| crystal | system | theory | remark | result |
|---|---|---|---|---|
| amorphous indium gallium zinc oxide with an atomic ratio of In:Ga:Zn = 5:1:6 | O atom (bonded to 1 In and 2 Zn at 1.97 to 2.09 Å), defect-free, melt-quenched sample 3 | HSE06 on r2SCAN geometries | such values missed their lab check; a learned potential made the glass; the sign means little, as η is near 1 | electric quadrupole coupling constant C_Q of the O-17 nucleus 2.66 MHz |
| SiO2 on Si0.5Ge0.5(001) coherently strained to Si | Si dangling bond (backed by two Si and one Ge, a model of the Pb1 centre) near the interface, d_int = 1.0 Å (in Si0.5Ge0.5, from interface #1) | TASK | one site in one model; the same calculation in HSE06 failed its lab check on Si and SiC | defect transition level (0/-1) above E_V of Si0.5Ge0.5 0.38 eV |